First-principles data

Calculations on gaseous SiCl3(NH2) (name: aminotrichlorosilane) with G0W0@ωB97X-D3(BJ)//ωB97X-D3(BJ) (remark: not checked against measurements) yield an IE of occupied level 10, numbered from the top with degenerate levels merged of 25.4 eV, an IE of occupied level 11, numbered from the top with degenerate levels merged of 26.4 eV and an IE of occupied level 12, numbered from the top with degenerate levels merged of 27.8 eV.